Computed values

PBEsol run on CaZr2NbIn2 [P4/mmm], (001) surface finished: surface energy σ = 1.0 J/m2